DFT results

DFT (r2SCAN) run on GaBP2 [No. 156], Si-for-B substitution (site 2 of 2), 1-in-8 replacement finished: cell parameter a = 3.555 angstrom, c-axis lattice parameter = 11.83 angstrom, avg. dopant–NN distance (4 neighbors) = 2.281 angstrom, volume change per atom = 2.628 %
hybrid DFT (HSE06) run on MnAl5 [P-62m] finished: computed VBM–CBM gap = 0.00 eV
hybrid DFT (HSE06) run on BaGa3Al, film with its surfaces parallel to the (100) planes, t ≈ 11 Å, outermost Al atoms replaced with Mg finished: work function Φ = 3.28 eV
DFT (r2SCAN) run on Ti6Ga2As [No. 189], (10-10) surface, 6.0-Å-thick slab finished: mean nearest-neighbour distance = 2.615 angstrom, film thickness (nucleus to nucleus) = 4.462 angstrom, closest atom–atom distance = 2.555 angstrom
DFT (r2SCAN) run on wolframite-type indium vanadate [No. 13], Ag-for-In substitution, 1-in-4 replacement finished: substitution energy = 5.52 eV
hybrid DFT (HSE06) run on tribarium tungstate [No. 14], N-for-O substitution (site 1 of 3), N doping level: 4.17% finished: computed largest spacing between adjacent energy levels near the Fermi level = 2.632 eV, computed HOMO-LUMO gap = 2.632 eV, net magnetic moment of the simulation cell (spin only) = 1 Bohr magnetons, maximum local spin moment = 0.678 Bohr magnetons
HISS run on V5Au [Cmmm], (100) surface, 8.7 Å film (remark: doubtful: it includes the strain energy of another functional's geometry) finished: surface energy γ = 2.64 J m-2
DFT (PBEsol) run on GdBiS3 [Cm] finished: formation energy per atom = -1.13 eV per atom